First-principles data

Within HSE06 hybrid DFT, B on Al's site next to B on Al's site in wurtzite AlN [P63mc] (charge -1, spin 1/2, about C1 symmetry, nucleus: Al with 4 N at 1.89 to 1.92 Å, 3.1 Å from the atom with the most spin) (remark: this charge is never the stable one) is found to have an aluminum-27 nuclear quadrupole coupling eQV_zz/h of 2.18 MHz, a η_EFG of 0.89, a Voronoi atomic spin population ρ of 0.014 electrons, a site-projected net spin of s character (PAW sphere) of 0.003 electrons, a p contribution to the site's PAW-sphere spin magnetisation of 0.003 electrons and a Nd↑ − Nd↓ in the atom's PAW sphere of 0.002 electrons.